Calculated properties

1. tetragonal VPt (space group P4/mmm): LDA (VWN) theoretical band gap 0.00 eV
2. tetragonal GeSi4C4Sn (space group I-4): r2SCAN meta-GGA elastic Debye temperature 762.7 K